First-principles data

BeNi2Mg (P4/mmm, No. 123)
functional: DFT (r2SCAN)
magnetic moment: 0.00 μB per atom